RPBE predicts that the CaMg2Sb2(0001) surface (space group P-3m1, No. 164) (7.6 Å film) has an EA of 2.48 eV.
r²SCAN gives a neutral vacancy on the Te sublattice (VTe) (next to 3 Ge and 3 Sb) in a sheet of GeSb2Te4 (28-atom cell) (remark: doubtful) an EA of 4.18 eV.
rev-vdW-DF2 gives an isolated sheet of BiSb3Se3Te3 (space group Cm, No. 8) (2 layers) an EA of 4.91 eV.
As measured, CuI (F-43m) has an electron affinity of 3 eV. r2SCAN+rVV10 predicts that an isolated sheet of CuI (space group P3m1, No. 156) (4 layers) (remark: doubtful) has an EA of 2.87 eV.
PBE+D3(BJ) predicts that the (001) surface of BaS2 (space group Cmcm) (9.0 Å film) has an EA of 2.97 eV.
GGA-PBE gives the (100) surface of BaTa2O6 (space group Pbam) (9.1 Å film) an EA of 3.05 eV.
GGA-PBE predicts that the ordered In0.5Ga0.5P(100) surface (space group Pmn2_1, No. 31) (8.0 Å film) has an EA of 3.71 eV.
GGA-PBEsol predicts that the α-YbH2(100) surface (11.3 Å film) (remark: 4f levels left out) has an EA of 2.54 eV.
GGA-PBE predicts that the CaTlScN2(11-20) surface (space group R3m, No. 160) (5.1 Å film) has an EA of 2.52 eV.
GGA-PBEsol predicts that an isolated sheet of ordered WS1.5Se0.5 (space group Cm, No. 8) (1 layer) (remark: doubtful) has an EA of 3.56 eV.
GGA-PBE predicts that a slab model of the (11-20) surface of ordered Ga0.5Al0.5P (about 8 Å thick ({110} on the underlying cubic axes), with N for the outermost P) has an EA of 4.71 eV.
rev-vdW-DF2 predicts that an isolated sheet of ZrSnS4 (space group P2/m, No. 10) (3 layers) has an EA of 6.59 eV.
PBE0@PBE gives the C(111) surface (space group Fd-3m, No. 227) (16.5 Å film, hydrogen-capped) an EA of 0.45 eV.
GGA-PBE predicts that an isolated sheet of ordered In0.5Ga0.5Se (remark: doubtful) has an EA of 3.85 eV.
HSE gives the BeZn2SSe2(11-20) surface (space group P3m1, No. 156) (3.8 Å film) an EA of 2.64 eV.
LDA predicts that the (10-11) surface of BaCd2Sb2 (space group P-3m1) (7.3 Å film) has an EA of 3.13 eV.